Simulation summary

With DFT (r2SCAN), we obtain for NiAlIO6 (P42nm) a total magnetic moment per atom of 0.00 μB per atom. With r2SCAN+U, we obtain for NiP₂O₇ (P1̄) a total magnetic moment per atom of 0.40 μB per atom. With DFT (r2SCAN), we obtain for Ni₂Cu₃Au₂ (C2/m) a total magnetic moment per atom of 0.00 μB per atom. Calculations on CuCd₂F₆ (P4₂/mnm) with r2SCAN+U yield a total magnetic moment per atom of 0.00 μB per atom. With DFT (r2SCAN), we obtain for BaSrMgTaO6 (F-43m) a total magnetic moment per atom of 0.10 μB per atom. With r2SCAN+U+rVV10, we obtain for Rb2LiMnBr5 (Cmc21) a total magnetic moment per atom of 0.00 μB per atom. With r2SCAN+U+rVV10, we obtain for CsKVCl₆ (Cm) a total magnetic moment per atom of 0.11 μB per atom. With DFT (r2SCAN), we obtain for trimanganese silicide (Mn₃Si) (Pm3̄n) a total magnetic moment per atom of 0.00 μB per atom.